Task: estimate the DFT (PBE) result for CoFeB2 (space group Amm2).
Answer: magnetic moment 0.21 μB per atom

Task: estimate the DFT (PBEsol) result for Mn3Co2IrGe6 (space group Cmmm).
Answer: magnetic moment 0.44 μB per atom